Computed values

Crystal & Symmetry & System & Functional & Theoretical energy band gap [eV] \\
\hline
trigonal Sn3Pb3S2Se4 (10-10) surface & P-3m1 & d_slab = 3.6 Å & DFT (r2SCAN) & 0.93 \\
tetragonal La-Pd-Ni compound La4PdNi & P4/mcc & - & hybrid DFT (HSE06) & 0.00 \\
orthorhombic vanadium diselenide & Cmce & 2D form, 1-layer slab & HSE06+D3(BJ) & 0.87 \\
monoclinic Bi2Sr2O2Se3 (0 1 0) surface & C2/m & d_slab = 4.1 Å & HSE12 & 3.36 \\
Mn-Ir-Al compound MnIr2Al4 & - & (0001)-oriented film, roughly 13 angstroms thick, using the ordered phase's crystallographic axes, outermost aluminum atoms replaced by indium & hybrid DFT (HSE06) & 0.00 \\
V12GeAs3 & Fm-3 & - & rMS-RPBEl & 0.00 \\
tetragonal Y4Ga2O (yttrium gallium oxide) & I4/mmm & (1 0 0) surface plane, d_slab = 11.2 Å & HISS+SOC & 0.00 \\
tetragonal Au4In2SnSb (gold indium tin antimonide) & I4/mmm & (1 0 0) surface plane, d_slab = 14.0 Å & hybrid DFT (HSE06) & 0.00 \\
tetragonal Nb-Ir-Rh compound Nb5Ir4Rh (1 0 1) surface & P4/mmm & d_slab = 5.6 Å & optB88-vdW & 0.00 \\
tetragonal GeSiC (1 1 0) surface & I41md & d_slab = 7.1 Å & hybrid DFT (HSE06) & 0.90 \\
MoAlSb (molybdenum aluminum antimonide) & - & (100)-oriented film, ≈9 Å thick, Al → Ga substitution at the outermost Al sites & DFT (LDA) & 0.00 \\
monoclinic Sc2SbAsS6 & Pm & - & r²SCAN+D3(BJ) & 0.72 \\